{"formula": "NbSiAs", "case": "(100)-oriented slab, thickness of about 10 Å, with substitution of the outermost As by Ge", "xc": "r²SCAN", "density of states within about 0.2 eV of the Fermi level [states/eV per atom]": 0.510}
{"formula": "LaPt2GeSi", "sg": "Pmm2", "case": "(010) surface, 10.8 Å film", "xc": "GGA-PBEsol", "work function [eV]": 4.08}